{"compound": "tetragonal Ti5Ru4Zn", "space_group": "P4/mmm", "method": "r²SCAN", "intraband plasma frequency Ωp [eV]": 2.7, "Fermi velocity vF (rms) [×10⁶ m/s]": 0.42, "logarithmic moment ωln of the Eliashberg function [meV]": 25, "α²F(ω)/ω-weighted RMS phonon energy [meV]": 28, "EPC constant λ × second moment of the phonon energy ⟨ω²⟩ [meV²]": 98, "λ-weighted median phonon energy [meV]": 27}
{"compound": "Zr2Ni3P3", "space_group": "Pnma", "method": "GGA-PBEsol", "plasma frequency along the a axis [eV]": 2.0, "plasma frequency along the b axis [eV]": 2.6, "c-axis plasma frequency [eV]": 2.2}
{"compound": "tetragonal ErCo2B2", "space_group": "I4/mmm", "method": "r²SCAN", "intraband plasma frequency Ωp [eV]": 4.6, "Fermi velocity vF (rms) [×10⁶ m/s]": 0.55, "density of states at the Fermi level for both spins [per eV per atom]": 0.30, "electron–phonon coupling constant λ": 0.25, "transport e-ph coupling strength (λtr)": 0.26, "λtr-weighted median phonon energy [meV]": 27}
{"compound": "orthorhombic tantalum hemicarbide", "space_group": "Pnnm", "method": "PBEsol+SOC", "plasma frequency along the a axis [eV]": 2.7, "plasma frequency along the b axis [eV]": 2.6, "c-axis plasma frequency [eV]": 2.3}
{"compound": "tetragonal MoPd2Au", "space_group": "P4/mmm", "method": "PBEsol+SOC", "intraband plasma frequency Ωp [eV]": 6.2, "Fermi velocity vF (rms) [×10⁶ m/s]": 0.63, "logarithmic moment ωln of the Eliashberg function [meV]": 15, "α²F(ω)/ω-weighted RMS phonon energy [meV]": 17, "EPC constant λ × second moment of the phonon energy ⟨ω²⟩ [meV²]": 110, "λ-weighted median phonon energy [meV]": 15}
{"compound": "orthorhombic ordered TiGe0.5Si1.5", "space_group": "C222_1", "method": "r²SCAN", "intraband plasma frequency Ωp [eV]": 5.2, "Fermi velocity vF (rms) [×10⁶ m/s]": 0.63, "density of states at the Fermi level for both spins [per eV per atom]": 0.37, "electron–phonon coupling constant λ": 0.33, "transport e-ph coupling strength (λtr)": 0.34, "λtr-weighted median phonon energy [meV]": 29}
{"compound": "MoP", "space_group": "I41md", "method": "r²SCAN", "plasma frequency along the a axis [eV]": 4.5, "c-axis plasma frequency [eV]": 4.8}
{"compound": "La2Rh2Au", "space_group": "Cmmm", "method": "PBEsol+SOC", "intraband plasma frequency Ωp [eV]": 3.4, "Fermi velocity vF (rms) [×10⁶ m/s]": 0.36, "density of states at the Fermi level for both spins [per eV per atom]": 0.73, "electron–phonon coupling constant λ": 0.77, "transport e-ph coupling strength (λtr)": 0.66, "λtr-weighted median phonon energy [meV]": 8.4}
{"compound": "tetragonal YZr4N4", "space_group": "I4/m", "method": "r²SCAN", "intraband plasma frequency Ωp [eV]": 4.1, "Fermi velocity vF (rms) [×10⁶ m/s]": 0.53, "logarithmic moment ωln of the Eliashberg function [meV]": 33, "α²F(ω)/ω-weighted RMS phonon energy [meV]": 41, "EPC constant λ × second moment of the phonon energy ⟨ω²⟩ [meV²]": 930, "λ-weighted median phonon energy [meV]": 28}
{"compound": "ErRh2Si2", "space_group": "I4/mmm", "method": "r²SCAN", "intraband plasma frequency Ωp [eV]": 4.4, "Fermi velocity vF (rms) [×10⁶ m/s]": 0.52, "density of states at the Fermi level for both spins [per eV per atom]": 0.44, "electron–phonon coupling constant λ": 0.34, "transport e-ph coupling strength (λtr)": 0.34, "λtr-weighted median phonon energy [meV]": 18}
{"compound": "tetragonal SrAg2Ge2", "space_group": "I4/mmm", "method": "r²SCAN", "plasma frequency along the a axis [eV]": 4.8, "c-axis plasma frequency [eV]": 6.2}
{"compound": "orthorhombic Ti3W", "space_group": "Cmcm", "method": "PBEsol+SOC", "intraband plasma frequency Ωp [eV]": 3.6, "Fermi velocity vF (rms) [×10⁶ m/s]": 0.23, "logarithmic moment ωln of the Eliashberg function [meV]": 13, "α²F(ω)/ω-weighted RMS phonon energy [meV]": 17, "EPC constant λ × second moment of the phonon energy ⟨ω²⟩ [meV²]": 440, "λ-weighted median phonon energy [meV]": 13}
{"compound": "LaNiP", "space_group": "P63/mmc", "method": "r²SCAN", "intraband plasma frequency Ωp [eV]": 2.4, "Fermi velocity vF (rms) [×10⁶ m/s]": 0.29, "logarithmic moment ωln of the Eliashberg function [meV]": 16, "α²F(ω)/ω-weighted RMS phonon energy [meV]": 20, "EPC constant λ × second moment of the phonon energy ⟨ω²⟩ [meV²]": 140, "λ-weighted median phonon energy [meV]": 15}
{"compound": "tetragonal MgRh4Zn2Ge", "space_group": "P4/mmm", "method": "r²SCAN", "intraband plasma frequency Ωp [eV]": 5.7, "Fermi velocity vF (rms) [×10⁶ m/s]": 0.77, "density of states at the Fermi level for both spins [per eV per atom]": 0.28, "electron–phonon coupling constant λ": 0.12, "transport e-ph coupling strength (λtr)": 0.13, "λtr-weighted median phonon energy [meV]": 17}
{"compound": "ScFe2", "space_group": "Fd-3m", "method": "GGA-PBEsol", "ħω_p (majority spin) [eV]": 2.3, "majority-spin density of states at the Fermi level [per eV per atom]": 0.47, "majority-spin electron–phonon coupling constant λ": 0.31, "transport EPC parameter in the majority spin channel": 0.34, "spin-resolved plasma frequency (minority channel) [eV]": 2.9, "N(EF) for minority spin [per eV per atom]": 0.28}
{"compound": "Ir2HfAl", "space_group": "I4/mmm", "method": "PBEsol+SOC", "plasma frequency along the a axis [eV]": 1.4, "c-axis plasma frequency [eV]": 8.6}
{"compound": "rock-salt scandium bismuthide", "space_group": "Fm-3m", "method": "PBEsol+SOC", "intraband plasma frequency Ωp [eV]": 2.8, "Fermi velocity vF (rms) [×10⁶ m/s]": 0.59, "density of states at the Fermi level for both spins [per eV per atom]": 0.23, "electron–phonon coupling constant λ": 0.14, "transport e-ph coupling strength (λtr)": 0.15, "λtr-weighted median phonon energy [meV]": 22}
{"compound": "rhombohedral Zr2InN", "space_group": "R-3m", "method": "r²SCAN", "intraband plasma frequency Ωp [eV]": 3.9, "Fermi velocity vF (rms) [×10⁶ m/s]": 0.50, "density of states at the Fermi level for both spins [per eV per atom]": 0.41, "electron–phonon coupling constant λ": 0.45, "transport e-ph coupling strength (λtr)": 0.44, "λtr-weighted median phonon energy [meV]": 21}
{"compound": "tetragonal YPdAuSi2", "space_group": "I-4m2", "method": "PBEsol+SOC", "plasma frequency along the a axis [eV]": 4.9, "c-axis plasma frequency [eV]": 6.2}
{"compound": "orthorhombic Ba4PdZn3", "space_group": "Pmm2", "method": "r²SCAN", "intraband plasma frequency Ωp [eV]": 2.6, "Fermi velocity vF (rms) [×10⁶ m/s]": 0.32, "logarithmic moment ωln of the Eliashberg function [meV]": 5.6, "α²F(ω)/ω-weighted RMS phonon energy [meV]": 7.6, "EPC constant λ × second moment of the phonon energy ⟨ω²⟩ [meV²]": 42, "λ-weighted median phonon energy [meV]": 5.6}
{"compound": "orthorhombic CaGa", "space_group": "Cmcm", "method": "r²SCAN", "plasma frequency along the a axis [eV]": 6.2, "plasma frequency along the b axis [eV]": 2.4, "c-axis plasma frequency [eV]": 2.9}
{"compound": "tetragonal In4As3S", "space_group": "I-42m", "method": "r²SCAN", "plasma frequency along the a axis [eV]": 3.5, "c-axis plasma frequency [eV]": 3.2}
{"compound": "Ti4VRh3", "space_group": "I4/mmm", "method": "r²SCAN", "intraband plasma frequency Ωp [eV]": 2.4, "Fermi velocity vF (rms) [×10⁶ m/s]": 0.32, "density of states at the Fermi level for both spins [per eV per atom]": 0.32, "electron–phonon coupling constant λ": 0.16, "transport e-ph coupling strength (λtr)": 0.16, "λtr-weighted median phonon energy [meV]": 21}
{"compound": "tetragonal Fe8Pt", "space_group": "I4/mmm", "method": "GGA-PBEsol", "ħω_p (majority spin) [eV]": 4.9, "majority-spin density of states at the Fermi level [per eV per atom]": 0.56, "majority-spin electron–phonon coupling constant λ": 0.23, "transport EPC parameter in the majority spin channel": 0.25, "spin-resolved plasma frequency (minority channel) [eV]": 2.6, "N(EF) for minority spin [per eV per atom]": 0.38}
{"compound": "HoIrSn", "space_group": "P-62m", "method": "r²SCAN", "intraband plasma frequency Ωp [eV]": 3.5, "Fermi velocity vF (rms) [×10⁶ m/s]": 0.37, "logarithmic moment ωln of the Eliashberg function [meV]": 9.6, "α²F(ω)/ω-weighted RMS phonon energy [meV]": 12, "EPC constant λ × second moment of the phonon energy ⟨ω²⟩ [meV²]": 110, "λ-weighted median phonon energy [meV]": 11}
{"compound": "hexagonal Sc3Sb2Te", "space_group": "P6_3/mmc", "method": "PBEsol+SOC", "intraband plasma frequency Ωp [eV]": 2.8, "Fermi velocity vF (rms) [×10⁶ m/s]": 0.46, "logarithmic moment ωln of the Eliashberg function [meV]": 17, "α²F(ω)/ω-weighted RMS phonon energy [meV]": 21, "EPC constant λ × second moment of the phonon energy ⟨ω²⟩ [meV²]": 66, "λ-weighted median phonon energy [meV]": 23}
{"compound": "hexagonal ordered Ba0.5Sr0.5GaGe", "space_group": "P6_3/mmc", "method": "r²SCAN", "plasma frequency along the a axis [eV]": 3.1, "c-axis plasma frequency [eV]": 3.4}
{"compound": "tetragonal CoPd8", "space_group": "I4/mmm", "method": "GGA-PBEsol", "ħω_p (majority spin) [eV]": 4.7, "majority-spin density of states at the Fermi level [per eV per atom]": 0.32, "majority-spin electron–phonon coupling constant λ": 0.12, "transport EPC parameter in the majority spin channel": 0.12, "spin-resolved plasma frequency (minority channel) [eV]": 3.1, "N(EF) for minority spin [per eV per atom]": 1.24}
{"compound": "orthorhombic ScTeS", "space_group": "Cmcm", "method": "r²SCAN", "plasma frequency along the a axis [eV]": 1.4, "plasma frequency along the b axis [eV]": 1.5, "c-axis plasma frequency [eV]": 5.9}
{"compound": "tetragonal LuB2C2", "space_group": "P4/mbm", "method": "r²SCAN", "intraband plasma frequency Ωp [eV]": 5.3, "Fermi velocity vF (rms) [×10⁶ m/s]": 0.81, "density of states at the Fermi level for both spins [per eV per atom]": 0.16, "electron–phonon coupling constant λ": 0.57, "transport e-ph coupling strength (λtr)": 0.60, "λtr-weighted median phonon energy [meV]": 35}
{"compound": "tetragonal SrNiSn3", "space_group": "I4mm", "method": "r²SCAN", "intraband plasma frequency Ωp [eV]": 4.3, "Fermi velocity vF (rms) [×10⁶ m/s]": 0.69, "density of states at the Fermi level for both spins [per eV per atom]": 0.35, "electron–phonon coupling constant λ": 0.33, "transport e-ph coupling strength (λtr)": 0.33, "λtr-weighted median phonon energy [meV]": 11}
{"compound": "hexagonal Sc3IrZn3Ge2", "space_group": "P-62m", "method": "PBEsol+SOC", "plasma frequency along the a axis [eV]": 3.1, "c-axis plasma frequency [eV]": 2.9}